{"formula": "SiMe3(OH) adsorbed on bare Si(100), with buckled dimers (p(2×2))", "case": "coverage 0.85 per nm², reacted: split into SiC3H9 (on Si) and OH (on Si), 1 Si-O bond opened", "xc": "r2SCAN+rVV10", "remark": "this method missed its lab check; other products may be lower", "reactive adsorption energy from the gas (negative if exothermic) [eV]": -2.27}
{"formula": "Pca2_1 ZrO2 (011) slab in vacuum (8 cation layers)", "case": "polar axis c, at +3% biaxial strain, bare, faces named by its polarization as cut", "xc": "one-shot HSE06 on r2SCAN+rVV10 orbitals and geometries", "remark": "not checked against measurements", "energy of the bulk counterpart under the same strain above the strain-free bulk P21/c phase [meV per cation]": 125.2}
{"formula": "amorphous MoO3 with 4.1 OH per nm² (a model of molybdenum's native oxide)", "case": "reaction MoCl5 → MoCl4* + Cl* at a full inhibitor layer of aniline (bound by aniline + OH* → C6H6N* + H2O; 2.7 per nm²), 1.46 nm² cell", "xc": "HSE06-D3(BJ)//r2SCAN+rVV10", "remark": "not checked against measurements; one patch of a glass that a learned potential made", "ΔEr for forming the adsorbed products from the non-interacting reactants [eV]": -1.04}
{"formula": "GaN (gallium mononitride)", "case": "point defect Ni_{Ga}", "xc": "r2SCAN with HSE06 band edges", "remark": "such peaks were too low in GaN; this method missed its lab check on levels", "free-to-bound emission peak (radiative hole capture, initial q = -1) [eV]": 1.72}